| Formula | Symmetry | System | Functional | Remark | Electronic DOS in a window of about ±0.4 eV centered on the Fermi energy [states/eV per atom] |
|---|---|---|---|---|---|
| Hf₂Zr₃MoN₆ | P31m | - | LAK | - | 0.346 |
| Ga₅AlN₃As₃ | P31m | - | LDA | - | 0.139 |
| Ru6IrAg | P4/mmm | Pd substituting for Ag, 1 in 4 | r²SCAN | - | 1.111 |
| Ti₃WAl₂ | P4/mmm | Re substitutional on W (Re(W)), 1/4 substitution | r²SCAN | - | 0.638 |
| TiNb₂WAl₁₂ | Cmm2 | neutral interstitial H (Hᵢ), simulation box of 48 atoms | LAK | - | 0.178 |
| Zr₂CuGe₄ | Cmcm | - | LDA | - | 0.307 |
| YSi₂ | P6/mmm | - | HISS | - | 0.464 |
| YNiP | P6₃/mmc | neutral antisite Ni on the Y sublattice (Ni(Y)) (site 1 of 2), simulation box of 36 atoms | SOGGA11 | doubtful: the average over energy may be far from the value at the Fermi level itself, and can even change the other way | 0.525 |